Computed values

At the DFT-PBE level, orthorhombic TaW (010) (Cmmm, no. 65) (13.9 Å thick film) shows a surface energy of 2.7 J/m2.
According to PBE+D4, a neutral P monovacancy in rhombohedral Al2NP (R3m, no. 160) (28-site supercell, all Δμ = 0 relative to the elemental phases) (remark: doubtful: it includes the strain energy of another functional's geometry) has a formation energy of 1.1 eV.
At the DFT-PBEsol level, Pt4Si3Ge (Pm) shows a volume of 15 Å³/atom.
According to DFT-PBE, monoclinic AsIn6P4Sb (Cm, no. 8) (remark: doubtful: it includes the strain energy of another functional's geometry) has a formation energy of -0.2 eV/atom.
According to DFT-PBEsol, a neutral Si self-interstitial in tetragonal dipalladium silicide (I4/mmm, no. 139) (biaxially strained by +1.5% in the (001) plane, cell of 24 atoms) has a density of states within about 0.4 eV of the Fermi level of 0.467 states/eV per atom.
According to DFT-PBE, trigonal As2Ga6P3Sb (P3m1, no. 156) has a lattice constant a of 4.023 Å and a lattice constant c of 19.95 Å.
According to MACE-MPA-0 (machine-learned potential), monoclinic AlN3Sc2 (001) (C2/m, no. 12) (11.8 Å thick film) has a surface energy of 2.0 J/m2.
At the DFT-PBEsol level, triclinic Cd12S10SeTe (P1, no. 1) shows a formation energy of -0.6 eV/atom.
At the DFT-r2SCAN level, monoclinic Cd3HgMg2Te6 (C2, no. 5) shows a formation energy of -0.7 eV/atom.
At the DFT-r2SCAN level, rhombohedral ordered Al0.5InGa0.5O3 (R3, no. 146) (remark: doubtful: it includes the strain energy of another functional's geometry) shows a formation energy of -2.2 eV/atom.
According to WC, ferroelectric lithium metatantalate (11-20) (R3c, no. 161) (7.8 Å thick film) has an electron affinity of 3.8 eV.
According to DFT-PBE, the (010) surface of Pd2GeSi (Pmc21) (6.2 Å film) (remark: doubtful: it includes the strain energy of another functional's geometry) has a surface energy of 1.4 J/m2.
At the DFT-r2SCAN level, tetragonal BiCuOTe (100) (P4/nmm, no. 129) (8.0 Å thick film) shows an ionization energy of 3.9 eV.
At the DFT-PBE level, monoclinic ordered In0.5Ga0.25Al0.25N (Pm, no. 6) (remark: doubtful) shows a mean electronic relative permittivity of 7.830.
According to rVV10, substitutional Sb on the Mo site in monoclinic ordered W0.5Mo0.5STe (Cm, no. 8) (substituted fraction x = 1/6) (remark: doubtful: the moment doesn't fit the electron count, so bands are partly filled on this k-mesh) has a net spin moment of the cell of 0.791 μB and a largest spin moment on one atom of 0.182 μB.
According to DFT-PBE, a neutral As vacancy (site 4 of 6) in InGa5As6 (P1) (24-atom cell, from the pure elements) (remark: doubtful: it includes the strain energy of another functional's geometry) has a formation energy of 2.7 eV.
At the DFT (LDA) level, Zn substituting for Si (next to 2 Mo, 6 Si and 4 Ti) in TiMoSi2 (Pmm2) (1 in 16) shows a substitution energy of 1.0 eV.
At the DFT-r2SCAN level, rhombohedral MgS2 (11-20) (R-3m, no. 166) (5.9 Å thick film) (remark: doubtful: it includes the strain energy of another functional's geometry) shows a surface energy of 0.7 J/m2.
At the HSE06@PBE level, cubic Cl6CsSnTl (F-43m, no. 216) shows a theoretical band gap of 3.8 eV.
At the DFT-PBEsol level, monoclinic lanthanum orthotantalate (010) (P2/c, no. 13) (5.7 Å thick film) shows an ionization energy of 6.8 eV.
At the DFT (LDA) level, rhombohedral ordered Hg0.5Mg0.5Te (11-20) (R3m, no. 160) (4.6 Å thick film) shows an electron affinity of 3.8 eV.
According to DFT-PBEsol, a neutral Se monovacancy in orthorhombic GeSc2SeTe3 (Imm2, no. 44) (periodic cell with 35 atoms) has a mean outward shift of the defect site's first shell of neighbours of 0.114 Å and a largest shift of a host atom of 0.856 Å.
According to DFT-PBE, substitutional Pt on the Pd site (site 2 of 3) in orthorhombic Ga4Pd4SrZr (Cmm2, no. 35) (substituted fraction x = 1/12) has a density of states within about 0.4 eV of the Fermi level of 0.593 states/eV per atom.
According to DFT (LDA), monoclinic CdMgO3Zn (Cm, no. 8) has a hole mass (harmonic mean over directions) of 0.575 m_e and an energy of mixing from MgZn2O3 and MgCd2O3 in the Cm structure of -2.193 meV/atom.